## H-covered Si(001)-2×1, strained by +1.5% in its plane, reaction H(g) + H* → H2(g) (abstraction by a radical) at a surface Si atom, 2.44 nm² cell
r2SCAN+rVV10 results
remark: this method missed its lab check on barriers; no saddle was found
activation energy from the start of the reaction path: 0.00 eV

## α-cristobalite SiO2(101) with 4.9 Si-CH3 per nm², etch step (*O)3Si(CH3) + H2O(g) → (*O)2Si(CH3)(OH) + *OH (H2O breaking the Si-O back bond), cell area 1.63 nm²
HSE06-D3(BJ)//r2SCAN+rVV10 with a CCSD(T) cluster correction results
remark: r2SCAN+rVV10 missed its lab check on barriers; a lower path may exist
activation energy from the adsorbed state: 1.93 eV
saddle-point energy relative to the separated-reactant asymptote: 1.62 eV
reverse activation barrier: 0.47 eV
overall reaction barrier, taken as the greatest climb from any state to one after it: 1.93 eV